{"formula": "HfF4(-111)", "case": "reaction Hf(hfac)* + F* + Hhfac(g) → Hf(hfac)2* + HF(g) at a top Hf atom (originally bonded to 6 F), 1.78 nm² slab cell", "xc": "HSE06-D3(BJ)//r2SCAN+rVV10", "remark": "not checked against measurements", "reaction energy of the ligand's uptake [eV]": -0.32}
{"formula": "monoclinic ZrO2", "sg": "P2_1/c", "case": "nitrogen atom occupying an oxygen lattice site complexed with a lanthanum atom occupying a zirconium lattice site, charge -1, spin 1/2, on the O site with 4 Zr at a mean 2.21 Å, about C1 symmetry, nucleus: La with 6 O at 2.24 to 2.46 Å and 1 N at 2.44 Å, part of the defect, 2.44 Å from the atom with the most spin", "xc": "DD-PBE0 on HSE06 geometries", "remark": "this charge is never the stable one", "net spin on the atom (in its Voronoi cell) [electrons]": 0.051}
{"formula": "bixbyite In2O3", "sg": "Ia-3", "case": "Be on In's site, charge +1, spin 1, on the In site with 6 O at a mean 2.19 Å, about C1 symmetry, nucleus: O with 3 In at 2.14 to 2.27 Å, with the most spin, mean of 2 alike", "xc": "r2SCAN on HSE06 geometries", "remark": "a lower, rearranged state exists", "quadrupole coupling eQVzz/h of ¹⁷O [MHz]": -10.9, "net spin on the atom (in its Voronoi cell) [electrons]": 0.761}
{"formula": "a-In–Ga–Zn–O with cation ratio In:Ga:Zn = 5:1:3", "case": "In atom (bonded to 5 O; 3.62 Å from the defect) at an O vacancy holding one H (charge +1; as H on metal; the missing O was bonded to 2 In and 2 Zn; nearest metals Zn at 1.9 Å, Zn at 2.0 Å, In at 2.2 Å, In at 2.4 Å and Ga at 3.3 Å)", "xc": "HSE06 on r2SCAN geometries", "remark": "such values missed their lab check, which had only other elements; a learned potential made the glass", "quadrupole coupling C_Q of ¹¹⁵In [MHz]": 255}
{"formula": "excess Co atom in non-crystalline Al2SiO5", "case": "q = 0, mean over supercells", "xc": "DD-PBE0 on r2SCAN geometries", "remark": "not checked against measurements; a learned potential made the glass; an electronic state is unsure", "barrier to migrate 10 Å from its lowest site [eV]": 1.43}
{"formula": "ordered Hf0.5Zr0.5O2", "sg": "Pc", "case": "scandium atom occupying a hafnium lattice site complexed with a lanthanum atom occupying a hafnium lattice site, polar orthorhombic, layer-by-layer Hf/Zr ordering on (001), defect charge -1, total spin 1/2, defect point group ≈ C1", "xc": "DFT-HSE06", "remark": "this charge is never the stable one", "net spin on all the Hf atoms [electrons]": -0.01, "net spin on all the La atoms [electrons]": 0.03, "net spin on all the O atoms [electrons]": 0.99, "net spin on all the Sc atoms [electrons]": -0.01, "net spin on all the Zr atoms [electrons]": -0.01}
{"formula": "excess Hf atom in non-crystalline Cu50Zr50", "case": "largest-void insertion with ionic relaxation, mean of the per-site values", "xc": "DFT-r2SCAN", "remark": "this method missed its lab check; a learned potential made the glass; other atoms move most in some hops; single hops understate the barrier to diffusion", "barrier of the easiest single hop [eV]": 1.03}
{"formula": "amorphous Ga-Zn oxide (Ga:Zn = 5:1)", "case": "O atom (bonded to 3 Ga; 3.01 Å from the defect) at interstitial H (charge +1; as a hydroxyl; nearest metals Ga at 2.4 Å, Ga at 2.4 Å, Ga at 2.8 Å, Ga at 3.0 Å and Ga at 3.1 Å)", "xc": "HSE06 on r2SCAN geometries", "remark": "such values missed their lab check; a learned potential made the glass", "quadrupole coupling C_Q of ¹⁷O [MHz]": 4.77}
{"formula": "(10-10) face of beta-Si3N4 carrying 4.5 NH2 sites and 4.5 NH sites per nm²", "case": "band of the antisymmetric N-H stretch of hydrogen-bonded NH2 bonded to Si (one mode per cell) at the reacting site after the step N-H* + SiMe3(NMe2) → N-SiMe3* + HNMe2, 1.3 nm² per periodic cell", "xc": "DFT-PBEsol", "remark": "such values missed their lab check in r2SCAN+rVV10; the product may have lower forms", "harmonic wavenumber [cm-1]": 3435}
{"formula": "amorphous gallium zinc oxide with an atomic Ga:Zn ratio of 1:1", "case": "O atom (neighbours Ga at 1.91 Å (which has 5 O), Zn at 1.98 Å (4 O), Zn at 2.00 Å (5 O), Zn at 2.02 Å (4 O)), defect-free, melt-quenched sample 8, broadened by 1 eV, energy scale aligned to the experimental peak of ZnO", "xc": "r2SCAN with a full core hole", "remark": "not checked against measurements; a learned potential made the glass", "peak cross-section of the O K-edge absorption (1st of 3 peaks) [Mb]": 0.99, "peak cross-section of the O K-edge absorption (2nd of 3 peaks) [Mb]": 0.92, "peak cross-section of the O K-edge absorption (3rd of 3 peaks) [Mb]": 0.61}
{"formula": "the reaction SiCl2N(C(CH3)(NCH3))(CH3)* → SiClN(C(CH3)(NCH3))(CH3)* + Cl* on Co/Si-terminated CoSi2(110)", "xc": "harmonic transition-state theory on rev-vdW-DF2", "remark": "this method missed its lab check on barriers", "log10 of the forward rate constant in s⁻¹ (200 °C)": 9.7, "log10 of the forward rate constant in s⁻¹ (300 °C)": 10.3, "log10 of the forward rate constant in s⁻¹ (400 °C)": 10.7, "log10 of the backward rate constant in s⁻¹ (300 °C, per site at unit coverages)": 9.9}
{"formula": "SiO2 on 4H-SiC(11-20)", "case": "Si atom (bonded to 3 C at 1.86 to 1.97 Å; 1.8 Å from the defect's centre; 7.1 Å into the 4H-SiC from the interface) at a C vacancy (charge 0; 6.9 Å into the 4H-SiC from the interface) in a stack", "xc": "r2SCAN ΔSCF on HSE06 geometries", "remark": "atoms' shifts narrowly missed their lab check; one small model of the interface; the frozen core made Si's shifts 12% too large in test molecules", "core-level Si 2p binding-energy shift (relative to the mean line inside the 4H-SiC without the defect) [eV]": -0.47}
{"formula": "aqueous cleavage of the Si-O bond of SiH2(SiH3)-OH (a cluster model of silicon) by water (helped by H3PO4)", "case": "with 3 extra explicit water molecules and 1 M etchant, via an associative route", "xc": "LC-ωPBE-D3(BJ)/SMD//B3LYP-D4", "remark": "this method missed its lab check", "Gibbs energy barrier at 25 °C (largest rise from the reactants or any minimum reached first) [kJ/mol]": 58.9, "log10 of the Eyring rate per bond in s⁻¹ (25 °C, 1 mol/L of etchant)": 2.5}
{"formula": "C2H6 adsorbed on Cl-terminated Si(111), with one Cl on each top Si atom", "case": "0.87 intact molecules per nm²", "xc": "r2SCAN+rVV10", "shortest nonbonded distance from adsorbate H to surface Cl [Å]": 3.02, "largest change in C-H bond length on adsorption [Å]": 0.001, "largest change in C-C bond length on adsorption [Å]": 0.000}
{"formula": "polar orthorhombic (Pca21) ZrO2 with Mg on 6.25% of the cation sites and Ta on 12.5% of the cation sites", "case": "stress-free, one quasi-random Zr26Ta4Mg2O64 cell, single domain, axis 1 the long one and 3 along the polarization as counted from fluorite", "xc": "DFT-r2SCAN", "remark": "not checked against measurements", "piezoelectric constant e33 [C/m²]": -1.64, "piezoelectric constant e31 [C/m²]": -2.61, "piezoelectric constant e32 [C/m²]": -2.00, "piezoelectric constant e15 [C/m²]": -0.37, "piezoelectric constant e24 [C/m²]": 0.72}
{"formula": "fluorinated Y2O3(111) surface of the bixbyite phase at a F coverage of 3.1 nm⁻²", "case": "reaction Y* + 3 F* + Si(CH3)3(OCH3)(g) → Y vacancy + YF2(OCH3)(g) + SiF(CH3)3(g) at a top Y atom (originally bonded to 3 O and 3 F), 1.94 nm² slab cell", "xc": "HSE06-D3(BJ)//r2SCAN+rVV10", "remark": "r2SCAN+rVV10 missed its lab check on which materials etch", "overall reaction energy per atom removed [eV]": 8.56}
{"formula": "Si on Ga's site with added H near the interface of Si3N4 on the polar faces of GaN", "case": "Ga-face GaN(0001)/Si3N4, interface no. 1, 0.8 Å on the GaN side", "xc": "HISS", "remark": "one site in one model; one charge is only metastable; its depth differs with its charge; the same calculation in HSE06 missed its lab check", "transition level above valence band of GaN (+2/+1) [eV]": 4.39}
{"formula": "a (110) superlattice of perovskite SrTiO3 and SrZrO3", "case": "3 and 1 cation planes in turn, stress-free, space group P21", "xc": "r2SCAN+rVV10", "remark": "not checked against measurements", "effective coordination number of Ti": 5.6, "largest displacement of Ti from its ideal site [Å]": 0.19, "mean bond length of Zr [Å]": 2.062, "shortest bond of Zr [Å]": 2.027, "effective coordination number of Zr": 6, "largest displacement of Zr from its ideal site [Å]": 0.03}
{"formula": "amorphous gallium zinc oxide with an atomic Ga:Zn ratio of 2:1", "case": "O atom (bonded to 1 Ga and 2 Zn; 2.99 Å from the defect) at interstitial H (charge +1; as a hydroxyl; nearest metals Ga at 2.3 Å, Zn at 2.4 Å, Ga at 2.5 Å, Ga at 2.5 Å and Zn at 2.6 Å)", "xc": "DFT-r2SCAN", "remark": "such values missed their lab check; a learned potential made the glass", "quadrupole coupling C_Q of ¹⁷O [MHz]": 2.91, "field-gradient asymmetry η": 0.52}
{"formula": "Mg6 cluster adsorbed on clean TiN(100)", "case": "most stable cluster geometry obtained, surface reaction not included", "xc": "RPBE", "remark": "the same calculation in r2SCAN+rVV10 missed its lab check; a larger cell may hold a lower, longer shape", "binding energy per atom against isolated adatoms (positive if bound) [eV]": 0.56, "energy to detach one atom as an isolated adatom [eV]": 0.64, "energy per atom relative to the bulk metal [eV]": 0.53, "binding energy per atom against free atoms (positive if bound) [eV]": 0.80, "energy to split into adsorbed clusters of 4 and 2 atoms [eV]": 0.71, "energy to split into adsorbed clusters of 3 and 3 atoms [eV]": 1.03}
{"formula": "polar orthorhombic (Pca21) ZrO2 with Mg on 3.12% of the cation sites and Ta on 6.25% of the cation sites", "case": "stress-free, one quasi-random Zr29Ta2MgO64 cell, uniform polarization reversal with oxygen crossing the cation planes, through Pbcm", "xc": "HSE06 on r2SCAN+rVV10 geometries", "remark": "not checked against measurements", "switching barrier [meV per formula unit]": 161.2}
{"formula": "a-InGaZnO4 surface at a coverage of 6.9 OH/nm²", "case": "band of the O-H stretch of OH bonded to Ga (one mode per cell) at the reacting site before the step O-H* + MoO2Cl2 → O-MoO2Cl* + HCl, 1.2 nm² per periodic cell", "xc": "r2SCAN+rVV10", "remark": "not checked against measurements; one small patch, and a learned potential made the glass", "infrared intensity (per cell, field normal to the surface) [km/mol]": 7.9}
{"formula": "bare Ti(0001)", "case": "ordered monolayer of the amine C4H11N (R-NH2 → RNH2*, R = butyl), 4.49 molecules per nm², 1 per cell", "xc": "r2SCAN+rVV10 on rev-vdW-DF2 geometries", "remark": "not checked against measurements; r2SCAN+rVV10's magnetism here may be an artefact; without spin, though the layer may be magnetic", "reaction energy per molecule (from the uncoated surface and the gas, negative if favourable) [eV]": -1.47}
{"formula": "dissociation of adsorbed AlHF2 into AlF2* and H* on Al-terminated Ni2Al3(10-11)", "xc": "rev-vdW-DF2", "remark": "this method puts whole depositions too far uphill", "reaction energy (each species adsorbed separately) [eV]": 0.30}